Computed values

A (100) slab of tetragonal ordered BeTe₀.₅Se₀.₅ in P4̄m2 (top layer BeSe, then BeTe, from the bulk band edges) was studied in r2SCAN meta-GGA, where its electron affinity equals 3.2 eV.
Within r²SCAN with HSE06 band edges, interstitial O in wolframite InTaO4 in P2/c is found to have a transition level above valence band (+2/+1) of 0.64 eV, a transition level below conduction band (+2/+1) of 4.66 eV, a transition level above valence band (+1/0) of 1.25 eV, a transition level below conduction band (+1/0) of 4.05 eV, a transition level above valence band (0/-2) of 2.88 eV and a transition level below conduction band (0/-2) of 2.42 eV.
Interstitial S in 2H-MoSeS in P63mc was studied in r²SCAN+rVV10 with HSE06 band edges (remark: further charges may be stable), where its zero phonon line (hole capture at charge -2) equals 0.96 eV, its relaxation energy (hole capture at charge -2) equals 0.13 eV, its mean phonon energy (hole capture at charge -2) equals 16 meV, its classical barrier to nonradiative capture (hole capture at charge -2) equals 1.29 eV, its emission peak if radiative (hole capture at charge -2) equals 0.83 eV and its emission width at 300 K (hole capture at charge -2) equals 0.20 eV.
Within r²SCAN+rVV10 with HSE06 band edges, Se(In) in rhombohedral In₂Zn₃Se₆ in R3 (3a position with (x, y, z) = (0, 0, 0.16)) is found to have a zero phonon line (hole capture at charge -1) of 1.05 eV, a relaxation energy (hole capture at charge -1) of 0.34 eV, a mean phonon energy (hole capture at charge -1) of 17 meV, a classical barrier to nonradiative capture (hole capture at charge -1) of 0.37 eV, an emission peak if radiative (hole capture at charge -1) of 0.71 eV and an emission width at 300 K (hole capture at charge -1) of 0.32 eV.
Within HSE06 hybrid DFT, V(Ga) in cubic ordered Ga₀.₂₅Al₀.₇₅P in P4̄3m is found to have a transition level above valence band (+3/+1) of 0.71 eV, a transition level below conduction band (+3/+1) of 1.61 eV, a transition level above valence band (+1/-1) of 1.18 eV, a transition level below conduction band (+1/-1) of 1.13 eV, a transition level above valence band (-1/-2) of 1.25 eV and a transition level below conduction band (-1/-2) of 1.06 eV.
A (001) slab of low-temperature monoclinic BiBaO₃ in P2₁/c (top layer 2 O, then 2 Bi, from the bulk band edges) was studied in r2SCAN meta-GGA, where its electron affinity equals 4.4 eV.
Interstitial S in AgInS2 in Pna21 was studied in HSE06 hybrid DFT, where its transition level above valence band (+1/0) equals 0.29 eV and its transition level below conduction band (+1/0) equals 1.32 eV.
Within r2SCAN meta-GGA, a random alloy of Sr0.905Ba0.095TiO3 in Pm-3m is found to have a formation energy of -3.4 eV/atom.